When AlZn₇ (space group C2/m, no. 12) is calculated with HSE06 hybrid DFT, the density of states within about 0.4 eV of the Fermi level is 0.286 states/eV per atom. When ordered ScAs₀.₂₅Sb₀.₇₅ (space group Cmmm, no. 65) is calculated with DFT-LDA, the density of states within about 0.4 eV of the Fermi level is 0.215 states/eV per atom. We ran r2SCAN meta-GGA on a zinc-on-titanium substitution in Ti₂CaO₄ (space group Cmcm, no. 63) (1 in 12) and found that its density of states within about 0.4 eV of the Fermi level is 0.372 states/eV per atom. We ran HSE06 hybrid DFT on a neutral native gallium interstitial in Ga₃Cu₂Zr₂ (space group P2₁/m, no. 11) (28-atom cell) (remark: doubtful: the average over energy may be far from the value at the Fermi level itself, and can even change the other way) and found that its density of states within about 0.4 eV of the Fermi level is 0.230 states/eV per atom. When a neutral hafnium vacancy in ordered Hf₀.₅Zr₀.₅PdCuAl (space group P4̄m2, no. 115) (32-atom cell) is calculated with HSEsol, the density of states within about 0.4 eV of the Fermi level is 0.366 states/eV per atom. We ran HISS+SOC on Au₂Y₂Mg₃ (space group Cmmm, no. 65) and found that its density of states within about 0.4 eV of the Fermi level is 0.403 states/eV per atom. When a neutral Ir vacancy in IrZnGa4 (space group I4/mcm) (24-atom cell) is calculated with DFT (PBEsol), the density of states within about 0.4 eV of the Fermi level is 0.390 states/eV per atom. We ran r2SCAN+rVV10 on neutral antisite iron on the gold sublattice in AuFe₂Hf₅ (space group I4/mcm, no. 140) (32-atom cell) and found that its density of states within about 0.4 eV of the Fermi level is 0.881 states/eV per atom. When a neutral Cu vacancy in ScCuB (space group Cmcm) (30-atom cell) is calculated with r2SCAN meta-GGA, the density of states within about 0.4 eV of the Fermi level is 0.366 states/eV per atom. When neutral antisite palladium on the platinum sublattice (next to 4 Pd, 6 Pt and 2 V) in Pd₂Pt₄V (space group C2/m, no. 12) (28-atom cell) is calculated with HSE06 hybrid DFT, the density of states within about 0.4 eV of the Fermi level is 0.683 states/eV per atom. When a chromium-on-manganese substitution in Cu2Sb-type manganese aluminum germanide (1 in 8) is calculated with DFT (PBEsol), the density of states within about 0.4 eV of the Fermi level is 0.475 states/eV per atom, the spin polarisation near the Fermi level is -27.90 %, the net spin moment of the cell is 15.22 μB and the largest spin moment on one atom is 1.969 μB. We ran r2SCAN+SOC on La₈As₃PSe₄ (space group R3̄m, no. 166) and found that its density of states within about 0.4 eV of the Fermi level is 0.421 states/eV per atom. We ran HSE06 hybrid DFT on a neutral aluminum vacancy (site 3 of 3) in Al₃Rh₄Ti (space group P4/mmm, no. 123) (32-atom cell) and found that its density of states within about 0.4 eV of the Fermi level is 0.238 states/eV per atom. When a silicon-on-indium substitution in InZnPd₂ (space group P4/mmm, no. 123) (1 in 8) is calculated with HSE06 hybrid DFT, the density of states within about 0.4 eV of the Fermi level is 0.270 states/eV per atom. When a chromium-on-tin substitution in a sheet of SnWS₄ (1 in 6) is calculated with HSE06 hybrid DFT (remark: doubtful), the density of states within about 0.4 eV of the Fermi level is 0.150 states/eV per atom. When a magnesium-on-scandium substitution (site 1 of 3) in ZrSc₃Ge₂C₂ (space group P3m1, no. 156) (1 in 12) is calculated with optB88-vdW, the density of states within about 0.4 eV of the Fermi level is 0.318 states/eV per atom.